DFT results

Cs2AgAuI3Cl3 (Fmm2) / PBE (remark: doubtful: the cell and its end members may not have kept one structure) / mixing energy relative to Cs₂Au₂I₃Cl₃ and Cs₂Ag₂I₃Cl₃ in the Fmm2 structure -3.216 meV atom⁻¹